According to DFT-PBEsol, Ba2ZrSnO6 [P4/mmm] (+3.6% biaxial strain in the (110) plane, other dimensions held) has a mean distance to the nearest neighbour of 2.284 Å, a shortest distance from Ba to its first shell of neighbours of 2.982 Å and a longest distance from Ba to its first shell of neighbours of 3.045 Å. At the hybrid DFT (HSE06) level, trigonal In2AlN3 [P3m1, no. 156] shows a calculated smallest direct gap of 1.141 eV. At the HSEsol level, MgCoTi2O6 [R3] shows a net moment of 0.30 μB/atom. According to PET-MAD-S 1.6+D3(BJ) (machine-learned potential), zinc-blende cadmium telluride (+1% biaxial strain parallel to (111)) has an energy relative to the unstrained cell of 1.323 meV/atom and a mean in-plane stress, positive in tension of 0.613 GPa. According to MACE-MPA-0 (machine-learned potential), VNb2CN2 [I4mm] has a volume of 10.5 Å³/atom. According to DFT-PBEsol, monoclinic Ir7Ni [C2/m, no. 12] (+2.4% biaxial strain parallel to (100)) has a volume of 14.2 Å³/atom. At the DFT-PBEsol level, rhombohedral MgZnSi2O6 [R3, no. 146] shows a hole mass (harmonic mean over directions) of 2.371 m_e. According to PET-OMat-S (machine-learned potential), tetragonal Mn2Co2N [P4/mmm, no. 123] (+2% biaxial strain parallel to (110)) has an energy relative to the unstrained cell of 7.689 meV/atom and a mean in-plane stress, positive in tension of 5.536 GPa. According to PET-OMat-S (machine-learned potential), MoWN2 [P-6m2] has a volume of 10.3 Å³/atom. According to GFN1-xTB (tight binding), orthorhombic B4P2AsSb [Pmm2, no. 25] (+2% strain along [001], no Poisson relaxation) has a calculated smallest direct gap of 1.221 eV. At the DFT-PBE level, tetragonal SrCuPbO4 [I4mm, no. 107] shows a density of states within about 0.2 eV of the Fermi level of 0.317 states/eV per atom. At the DFT (LDA) level, Sn3SiS8 [R-3m] shows a calculated band gap of 0.60 eV.